clean Pd(111) surface, recoil ejection of Pd from the surface, kick along the outward normal to the Pd atom, which has 9 Pd-Pd bonds to the surface and is outermost, 0.79 nm² cell at 0 K by r2SCAN molecular dynamics (remark: not checked against measurements; r2SCAN probably overstates the slab's magnetism) => estimated outward kinetic energy of the ejected Pd atom after a recoil of 5.729 eV 0.24 eV, estimated outward kinetic energy of the ejected Pd atom after a recoil of 7.605 eV 2.17 eV